When interstitial O near the interface of amorphous La2O3 on amorphous SiO2 (4.4 Å into the amorphous La2O3 from interface 1, bonded to 2 La + 1 Si at charge +2, bonded to 2 La + 1 Si at charge -2) is calculated with HSE (remark: one site in one model; the defect moves or rebonds away from this site; its depth differs with its charge; this method missed its lab check), the transition level above valence band of amorphous La2O3 (+2/0) is 1.31 eV, the transition level below conduction band of amorphous La2O3 (+2/0) is 3.41 eV, the transition level above valence band of amorphous SiO2 (+2/0) is 3.39 eV and the transition level below conduction band of amorphous SiO2 (+2/0) is 4.08 eV. When the gas-phase ion-pair formation e⁻ + Cu(Me-amd)2 → Cu(Me-amd)⁺ + Me-amd⁻ + e⁻ (Me-amd: N,N'-dimethylacetamidinato) is calculated with PBE0-D3(BJ)//ωB97X-D3(BJ) (remark: not checked against measurements), the thermochemical threshold energy at 0 K is 8.06 eV. When single Ca atom on free-standing ML 1H-WSe2 with a pair of nearest-neighbour vacant Se columns is calculated with r²SCAN+rVV10 (remark: this method missed its lab check), the binding energy (at its deepest site, against the free atom, positive if bound) is 3.92 eV, the energy relative to bulk Ca (at its deepest site) is -1.68 eV and the energy relative to an adatom on the pristine sheet (at its deepest site) is -2.95 eV. When the reaction Rh(cod)(Cp)* → Rh(cod)* + (Cp)* on Rh(111) precovered with 5.7 NH per nm² (1.57 nm² cell, cod: 1,5-cyclooctadiene) is calculated with harmonic transition-state theory on rev-vdW-DF2 (remark: this method missed its lab check on clean surfaces' barriers; the barrier may be too high, as the path starts above the reactants' lowest state; a lower path may have been missed; may be too fast, as any rise to the separated fragments isn't counted), the log10 of the forward rate constant in s⁻¹ (200 °C) is -12.4, the log10 of the forward rate constant in s⁻¹ (300 °C) is -8.0, the log10 of the forward rate constant in s⁻¹ (400 °C) is -4.9 and the log10 of the reaction probability per collision from the gas (300 °C, if the layer doesn't block it) is -17.2. We ran r²SCAN on a Ga vacancy near the SiO2/GaN interface, polar faces (in GaN, 5.9 Å from interface 1 (GaN (0001), Ga face, against SiO2), 4 N neighbours) (remark: one site in one model; one charge is only metastable; the defect moves or rebonds away from this site; not converged with the cell's size; an unsure charge correction; the same calculation in HSE06 missed its lab check) and found that its transition level above valence band of GaN (+4/+3) is -0.32 eV. When an In atom (with a share of the trapped electrons; neighbours O at 2.14, 2.18, 2.25 and 2.38 Å; nearest metal In at 3.00 Å; 1.71 Å from the defect) at an O vacancy with one H 2.2 Å away (charge -1; as H on metal; the missing O was bonded to 2 In and 1 Zn; the metals nearest to the vacant site are Zn at 1.7 Å, In at 1.7 Å, In at 1.9 Å, Zn at 3.1 Å and Zn at 3.5 Å) in amorphous InZnO_x (In/Zn = 1/1) is calculated with HSE06 ΔSCF on r²SCAN geometries (remark: not checked against measurements; a learned potential made the glass; it may ionize in a larger cell; metals trap two of the electrons, and in HSE06 such forms are almost never as stable as charge +1; without the cell's charged background, about 0.2 eV higher per unit of positive charge), the core-level In 3d binding-energy shift (relative to its element's mean in the defect-free film) is -0.47 eV. We ran DD-r²SCAN on B on Si's site next to C on Si's site in beta-Si3N4 [P63/m] (net spin 0 μB at charge -1 and 1 μB at charge -2) (remark: the pair isn't bound at some charges; such values missed their lab check) and found that its relaxation energy (charge -1, from the geometry of charge -2) is 1.23 eV, its Huang Rhys factor (charge -1, from the geometry of charge -2) is 18, its effective phonon energy (charge -1, along the -1/-2 configuration coordinate) is 63 meV, its effective phonon energy (charge -2, along the -1/-2 configuration coordinate) is 45 meV and its emission width at 0 K (hole capture at charge -2) is 0.44 eV. We ran harmonic transition-state theory on optB88-vdW//rev-vdW-DF2 on the reaction Al(N(CH3)2)I2* → Al(N(CH3)2)I* + I* on Al/Cu-terminated θ-CuAl2(101) (remark: the same calculation in rev-vdW-DF2 missed its lab check on barriers) and found that its log10 of the forward rate constant in s⁻¹ (200 °C) is 10.8, its log10 of the forward rate constant in s⁻¹ (300 °C) is 11.2, its log10 of the forward rate constant in s⁻¹ (400 °C) is 11.4, its log10 of the backward rate constant in s⁻¹ (300 °C, per site at unit coverages) is 11.7 and its log10 of the reaction probability per collision from the gas (300 °C) is 0.0. We ran HSE on a C–Sr defect pair (C_{O}–Sr_{Hf}) in hafnium oxide HfO2 [Pca21] (ground-state configuration in each charge state) (remark: the supercell may bias an open shell's anisotropy; not checked against measurements) and found that its slope of the formation energy with tensile biaxial strain in the (001) plane (charge +1, Fermi level at the valence band top) is -223 meV/% and its slope of the formation energy with tensile strain under uniaxial stress along [100] (charge +1, Fermi level at the valence band top) is -121 meV/%. We ran harmonic transition-state theory on optB88-vdW//rev-vdW-DF2 on the loss of one H atom from adsorbed CH3N(CH2)CHCH(O)N(CH3)CH3 to the Co(0001) surface, leaving CH3N(CH)CHCH(O)N(CH3)CH3* and H* (remark: the same calculation in rev-vdW-DF2 missed its lab check on barriers) and found that its log10 of the forward rate constant in s⁻¹ (200 °C) is 9.4, its log10 of the forward rate constant in s⁻¹ (300 °C) is 10.1, its log10 of the forward rate constant in s⁻¹ (400 °C) is 10.5 and its log10 of the backward rate constant in s⁻¹ (300 °C, per site at unit coverages) is 7.5. When interstitial hydrogen in amorphous indium magnesium oxide (In:Mg = 5:1) (model 2 (145 atoms/cell)) is calculated with r²SCAN (remark: a learned potential made the glass; not checked against measurements; the RPA puts such levels lower in energy; the trap may ionise in a larger cell), the transition level below conduction band (+1/-1, between each charge's most stable site) is -1.04 eV. When a Cl atom (bonded to 3 W of the surface) of reacted SiH3Cl (split into SiH3 (on W) and Cl (on W)) on uncovered (110) face of tungsten (at a coverage of 0.88/nm²) is calculated with PBEsol ΔSCF on r²SCAN+rVV10 geometries (remark: its lab check passed, but had no case like this; other products may be lower), the core-level Cl 2p3/2 binding energy (from the Fermi level, calibrated to one measured line) is 199.70 eV. When an additional cobalt atom in the amorphous Al2SiO5 matrix (q = +2 e, averaged over the simulation cells) is calculated with PBEsol on r²SCAN geometries (remark: not checked against measurements; a learned potential made the glass), the barrier to migrate 10 Å from its lowest site is 2.19 eV. When the band of the symmetric N-C stretch of CH3 bonded to N (3 modes per cell) at the reacting site after the step N-H* + Hf(NMe2)4 → N-Hf(NMe2)3* + HNMe2 on AlN(10-10), with one NH2 on each top Al and one H on each top N (0.9 nm² cell) is calculated with rev-vdW-DF2 (remark: not checked against measurements; the product may have lower forms), the infrared intensity (per cell, field normal to the surface) is 71 km/mol. We ran HSE on substitutional Sn on the P site in zinc-blende GaP [F-43m] (charge +1, spin 1, about C3v symmetry, nucleus: Ga with 3 P at 2.35 Å and 1 Sn at 2.53 Å, 2.53 Å from the atom with the most spin) (remark: the ground state is unsure; rough, as it's sensitive to the k-mesh; the isotropic part lacks core polarization) and found that its isotropic ⁶⁹Ga hyperfine coupling a is -49.8 MHz and its axial ⁶⁹Ga hyperfine coupling b (A∥ = a + 2b) is -1.76 MHz. We ran rev-vdW-DF2//r²SCAN+rVV10 on the ligand transfer F* + SnCl4 → Cl* + SnFCl3, which hands Cl to a top Al atom (originally bonded to 3 O and 3 F) on fluorinated α-Al2O3(0001), with 15.3 F per nm² (1.37 nm² cell) (remark: not checked against measurements) and found that its adsorption energy before reaction (negative if bound) is -0.31 eV and its reaction energy (from the separated reactants to the separated products, in the surface's lowest form found) is 1.43 eV.